{"formula": "interstitial In near the interface of amorphous Al2O3 on amorphous InGa3Zn2O8", "case": "4.9 Å into the amorphous Al2O3 from interface 2, bonded to 5 O at charge +3, bonded to 2 O at charge +1", "xc": "HISS", "remark": "one site in one model; one charge is only metastable; includes a wider rearrangement of the stack; the defect moves or rebonds away from this site; the same calculation in HSE06 missed its lab check", "E(+3/+2) − E_V, with E_V of amorphous InGa3Zn2O8 [eV]": 3.89}
{"formula": "an O vacancy with added N near the interface of amorphous HfO2 on amorphous InGa3Zn2O8", "case": "1.0 Å into the amorphous HfO2 from interface 1", "xc": "TASK", "remark": "one site in one model; a metastable level in HSE06; the defect moves or rebonds away from this site; includes a wider rearrangement of the stack; the same calculation in HSE06 missed its lab check", "E(+4/+3) − E_V, with E_V of amorphous InGa3Zn2O8 [eV]": 1.72, "E(+3/+2) − E_V, with E_V of amorphous InGa3Zn2O8 [eV]": 1.99, "E(+2/+1) − E_V, with E_V of amorphous InGa3Zn2O8 [eV]": 1.26}